First-principles data

Compound & Space group & Case & Theory & Remark & d(H–Ge) at the defect (64-atom host supercell, 1 k-point) [angstrom] & net spin magnetic moment [Bohr magnetons] \\
\hline
diamond-cubic Ge & Fd-3m, no. 227 & Sn-H pair (Sn$_\text{Ge}$–H$_\text{i}$), experimental lattice constants, q = -1, C_3v point group & r2SCAN meta-GGA & the cell may be too small & 1.639 & 0 \\